DFT results

Task: estimate the PBEsol + harmonic transition-state theory on rescaled r2SCAN geometries and vibrations result for interstitial oxygen diffusion in C2 Si1 Ti3 (space group P6_3/mmc) (at rest O takes a site of C and pushes that atom out, in the fastest direction, within the (001) plane, under 1 bar of O2, as if the solution stayed dilute and no compound formed) (remark: not checked against measurements; the lowest interstitial has a host atom off its site, which may take a high barrier to reach; reaching this path from the most stable site may cost more; beyond the dilute limit, so only a formal value).
Answer: base-10 logarithm of the permeability in atoms per meter per second at 100 °C 35.6, base-10 logarithm of the permeability in atoms per meter per second at 400 °C 27.6 and base-10 logarithm of the permeability in atoms per meter per second at 800 °C 24.0

Task: estimate the HSE06 hybrid DFT result for a defect pair of nitrogen incorporated on the oxygen sublattice and strontium incorporated on the hafnium sublattice (NO–SrHf) in baddeleyite-type HfO2 (in its lowest form at each charge) (remark: not checked against measurements).
Answer: (3+/2+) triple donor level above the valence band 1.05 eV, pressure coefficient of the (+3/+2) transition level relative to the valence band maximum -9 meV/GPa and pressure coefficient of E_C − ε(+3/+2) 10 meV/GPa

Q: What does HSE06 ΔSCF on r2SCAN+rVV10 geometries give for a surface O atom (bonded to H and 2 Ti, and to Ti of the adsorbate; donating an H bond to O; 1.2 Å below the adsorbate-free surface's top heavy atom) beside the adsorbed product of the step O-H* + Ti(OEt)4 → O-Ti(OEt)3* + EtOH on hydroxylated anatase TiO2(001), with 4.7 terminal OH per nm² (coverage 0.78 per nm²) (remark: its lab check passed, but had no case like this; the real surface's full reconstruction is left out; the product may have lower forms)?
A: The BE(O 1s) relative to E_vac of the surface prior to adsorption (single-line experimental calibration) is 537.16 eV and the O 1s binding energy shift relative to the substrate peak is 1.40 eV.

Q: What does HSE06 ΔSCF on r2SCAN geometries give for a defect pair of beryllium incorporated on the silicon sublattice and gallium incorporated on the silicon sublattice (BeSi–GaSi) in 4H-SiC (4H polytype, charge -1, on the Si site with 4 C at 1.89 to 1.90 Å, atom: C with 2 Si at 1.83 Å, 1 Be at 1.84 Å and 1 Ga at 2.06 Å, 1.8 Å from the defect) (remark: such values missed their lab check; the ground state's spin is unsure; less sure, as charge may have moved towards the hole)?
A: The C 1s BE shift referenced to the same crystallographic site in the pristine host is -1.08 eV and the C 1s XPS chemical shift vs. the mean of all carbon sites in the defect-free crystal is -1.06 eV.

Q: What does r2SCAN meta-GGA give for Ru substituting for Ti at the coincidence interface of C54 TiSi2(001) with Ti-terminated TiN(111) (one solute atom per 1.38 nm², matched at 7:19 surface cells, rotated by 4.2°, TiN strained by -3.1% and -3.6%, with a the shortest axis and c the longest) (remark: this method missed its lab check; an idealized interface, with no sites tried inside the TiN; may not be fully relaxed; the host has moments that may be an artifact; the interface was relaxed in a higher electronic state; the conductor would break within itself first)?
A: The change in ideal work of separation per segregant atom, Rice-Wang thermodynamic model, segregant on the TiSi2 fracture surface (negative if embrittling) is 0.10 eV and the change in Griffith work of interfacial separation due to the solute, per unit area, solute on the TiSi2 free surface after cleavage is 0.01 J/m^2.

Q: What does PBEsol on HSE06 geometries give for osmium incorporated on the titanium sublattice (OsTi) in tetragonal SrTiO3 (space group I4/mcm) (charge +1, spin 3/2, about C1 symmetry, nucleus: O with 2 Ti at 1.88 to 2.03 Å and 2 Sr at 2.68 to 2.70 Å, 4.27 Å from the atom with the most spin, mean of 2 alike) (remark: some of the distortion may be the host's own)?
A: The a_iso(¹⁷O) is -0.27 MHz, the ¹⁷O anisotropic hfi parameter (A∥ − a)/2 is -0.53 MHz, the electric quadrupole interaction constant eQV_zz/h of O-17 is -0.47 MHz and the Voronoi atomic spin population ρ is 0.009 electrons.

Q: What does r2SCAN+rVV10 give for Nb on Sb's site in orthorhombic Sb2Se3 (space group Pnma) (on the 4c site with 6 Se neighbours at a mean 2.95 Å) (remark: this charge state isn't settled)?
A: The closest niobium–selenium distance, charge state +2 is 2.60 Å, the Δr(Nb) from the lattice site, q = +2 is 0.65 Å, the closest niobium–selenium distance, charge state +1 is 2.68 Å, the Δr(Nb) from the lattice site, q = +1 is 0.46 Å, the closest niobium–selenium distance, charge state 0 is 2.72 Å and the Δr(Nb) from the lattice site, q = 0 is 0.47 Å.

Task: estimate the HSE06-D3(BJ)//r2SCAN+rVV10 result for the reaction La(CH3COO)* + CH3COOH(g) → La(CH3COO)2* + H* (on O) at a top La atom (originally bonded to 6 O) on bare h-La2O3(0001) slab (1.20 nm² cell) (remark: not checked against measurements).
Answer: reaction energy for uptake of the ligand -2.16 eV